Formula; Space group; Case; Theory; Remark; Result
Sr4RuIrO8; C2/m; -3% biaxial strain in the (010) plane; r²SCAN; doubtful; largest on-site spin moment 1.276 μ_B
ThNiSn; F-43m; -; PBEsol; -; calculated direct gap E_g,dir 0.275 eV